First-principles data

| Formula | Symmetry | System | Theory | Remark | Result | measured |
|---|---|---|---|---|---|---|
| AuGeTe | Pbcn | (100) surface | r²SCAN+D4 | - | ionisation energy 5.24 eV | - |
| Sc4GeTe3 | Pm-3m | - | r²SCAN+rVV10 | - | incompressibility 74 GPa | - |
| Cu2MgSiSe2S2 | C2 | - | HSE06 | - | magnetic moment per atom 0.00 μB/atom | - |
| Ac2O3 (actinium oxide) | P-3m1 | - | HSE06 | - | computed band gap 4.94 eV | - |
| AgScSe2 (silver scandium selenide) | P-3m1 | - | HSE06 | - | computed lowest direct bandgap 2.13 eV; computed band-gap energy (incl. SOC) 1.31 eV | - |
| Ag2HgGeTe2S2 | C2 | - | r2SCAN | - | formation energy -0.20 eV per atom | - |
| LaSiTe3 | P21/c | neutral Si vacancy | r²SCAN+rVV10 | - | vacancy-induced Δμ_tot 0.00 μB | - |
| K3BiSe3 (potassium bismuth selenide) | P2_13 | - | r²SCAN+rVV10 | - | crystal density 4.12 g/cm3; decomposition energy ΔE_d (compound minus competing phases) -43 meV/atom; E_coh 3.04 eV per atom | - |
| LaSc5Rh4 intermetallic | P4/mmm | - | r²SCAN+rVV10 | - | crystal density 6.78 g/cm3; decomposition energy ΔE_d (compound minus competing phases) 31 meV/atom; E_coh 5.68 eV per atom; total DOS at the Fermi energy 0.51 per eV per atom | - |
| In2(TeO3)3 | Pnma | (100) surface | the study of adsorption in HSE06 (starting from r²SCAN's structures) | - | HSE06 ΔE_ads(H) 0.51 eV | - |
| hexagonal ZrO | - | (11-20) surface | r2SCAN | - | γ_surf 1.77 J/m2 | - |
| Pb3Se4 | R-3m | (0001) surface | r²SCAN+rVV10 | - | γ_surf 0.25 J/m2 | - |
| Sc3Te (scandium telluride) | Cmcm | - | r²SCAN+rVV10 | - | incompressibility 71 GPa | - |
| LaMgCu2 intermetallic | P6_3/mmc | - | r2SCAN | - | crystal density 5.79 g/cm3; decomposition energy ΔE_d (compound minus competing phases) 28 meV/atom; E_coh 3.51 eV per atom; total DOS at the Fermi energy 0.74 per eV per atom | - |
| Mg2NbN3 | P21/c | - | r2SCAN | - | formation energy -1.23 eV per atom | - |
| Ag2ZnIn2S5 (silver zinc indium sulfide) | Cm | - | r2SCAN | - | crystal density 4.74 g/cm3; decomposition energy ΔE_d (compound minus competing phases) 21 meV/atom; E_coh 3.30 eV per atom | - |
| Sr16Cu7NiO28 (strontium copper nickel oxide) | P1 | - | r²SCAN+U | the magnetic order is undecided | maximum local moment m_max 0.94 μB; saturation magnetization 0.02 T; magnetic energy difference ΔE = E_other − E_FM (lowest-energy other order) -0.1 meV per magnetic atom | - |
| K3Au3Sb2 (potassium gold antimonide) | R-3m | neutral missing gold atom | r2SCAN | - | vacancy-induced Δμ_tot 1 μB | - |
| GaSiTe | P-3m1 | - | HSE06 | - | computed band gap 1.73 eV | - |
| Na4CrO5 (sodium chromium oxide) | I4 | - | r²SCAN+U | - | energy to create one oxygen vacancy on a crystal facet 3.42 eV | - |
| LaRhHg2 intermetallic | Cmcm | - | r2SCAN | - | formation energy -0.58 eV per atom | - |
| Ca2Cd2P3 (calcium cadmium phosphide) | C2/m | - | r2SCAN | - | formation energy -0.85 eV per atom | - |
| LaNiAs (lanthanum nickel arsenide) | P6_3/mmc | - | r²SCAN+rVV10 | - | magnetic moment per atom 0.00 μB/atom | - |
| ordered Ba0.25Sr0.75 | Pm-3m | - | r2SCAN | - | computed band gap 0.00 eV | - |
| Be15SnGe16P32 | P-4 | - | HSE06 | - | volume per atom 17.6 Å^3/atom | - |
| BeSe (beryllium selenide) | P6_3/mmc | - | HSEsol | - | computed lowest direct bandgap 3.26 eV; crystal density 5.09 g/cm3; decomposition energy ΔE_d (compound minus competing phases) 508 meV/atom | BeSe (sphalerite, F-43m): density = 4.315 g/cm³; BeSe (zincblende, F-43m): smallest direct gap = 5.5 eV (direct gap at zone centre) |
| Pb3HgNb2O9 (lead mercury niobium oxide) | Cm | - | r2SCAN | - | volume per atom 14.9 Å^3/atom | - |
| ordered CuAlTe0.5S1.5 | C2 | (11-1) surface | r²SCAN+rVV10 | - | γ_surf 0.64 J/m2 | - |
| Fe5Pt4 | I4/mmm | - | r2SCAN | - | formation energy -0.29 eV per atom | - |
| Na4TeO5 | P-1 | - | r²SCANh | - | magnetic moment per atom 0.00 μB/atom | - |
| Ag2BeSnTe4 (silver beryllium tin telluride) | I-4 | gap: HSE06, wavelength: 589, thickness: 500 | HSE06 (with r²SCAN's spin-orbit coupling added) | - | computed band-gap energy (incl. SOC) 0.93 eV; computed difference between the minimum direct and fundamental band gaps including spin–orbit coupling 0.08 eV | - |
| Nb3B2 | P4/mbm | (100) surface | r2SCAN | - | vacuum work function 3.84 eV | Nb3B2 (P4/mbm): work function = 3.37 eV (298 K) |